Simulation summary

At the N12 level, Zn4Al in C2/m shows a density of states within about 0.2 eV of the Fermi energy of 0.282 states/eV per atom, an orientationally averaged unscreened plasma frequency of 10.53 eV and a (ρλ)_avg over directions of 6.660 10⁻¹⁶ Ω m².
At the HSE06 level, TiWSi in Pmmn (on the lattice of WMoSi) shows a density of states within about 0.2 eV of the Fermi energy of 0.366 states/eV per atom.
According to HSE06, AgTaGe$_2$ in P4/nmm has a density of states within about 0.2 eV of the Fermi energy of 0.273 states/eV per atom, a G$_{VRH}$ of 58.27 GPa, a Young's modulus (Voigt–Reuss–Hill average) of 153.7 GPa, an elastic tensor component C$_{11}$ of 219.7 GPa, an elastic tensor component C$_{12}$ of 156.8 GPa and an elastic tensor component C$_{13}$ of 89.16 GPa.
According to vdW-DF-cx, ZnV$_2$Zr$_3$ in P4/mmm (remark: not the ground state; doubtful) has a density of states within about 0.2 eV of the Fermi energy of 1.565 states/eV per atom.
At the HSE06 level, Sc$_2$AsSe in P4/mmm shows a density of states within about 0.2 eV of the Fermi energy of 0.310 states/eV per atom and an average Fermi velocity of 7.634 10⁵ m/s.
At the BEEF-vdW level, CoTe$_5$ in P2/m (at 3 GPa) shows a density of states within about 0.2 eV of the Fermi energy of 0.613 states/eV per atom.
According to r²SCAN, Ga$_3$Co$_2$Ti$_3$ in P-62m has a density of states within about 0.2 eV of the Fermi energy of 0.454 states/eV per atom.
According to MS-PBEl, Ga$_3$PdSr$_2$ in P-6m2 has a density of states within about 0.2 eV of the Fermi energy of 0.618 states/eV per atom.
According to GGA-PBEsol, Zr4InSnN2 in P-6m2 has a density of states within about 0.2 eV of the Fermi energy of 0.432 states/eV per atom, a G$_{VRH}$ of 83.43 GPa, a Young's modulus (Voigt–Reuss–Hill average) of 211.1 GPa, an elastic tensor component C$_{11}$ of 249.1 GPa, an elastic tensor component C$_{12}$ of 89.79 GPa and an elastic tensor component C$_{13}$ of 103.7 GPa.
According to LDA, Mo$_4$W$_5$ in I4/mmm (at 10 GPa) has a density of states within about 0.2 eV of the Fermi energy of 0.521 states/eV per atom.
According to r²SCAN, Zr$_2$La$_3$N$_4$ in P-3m1 has a density of states within about 0.2 eV of the Fermi energy of 0.412 states/eV per atom.
At the WC level, Li2RhSb in F-43m shows a density of states within about 0.2 eV of the Fermi energy of 0.471 states/eV per atom, an average Fermi velocity of 6.700 10⁵ m/s, a G$_{VRH}$ of 35.75 GPa, a Young's modulus (Voigt–Reuss–Hill average) of 94.58 GPa, an elastic tensor component C$_{11}$ of 108.6 GPa and an elastic tensor component C$_{12}$ of 78.99 GPa.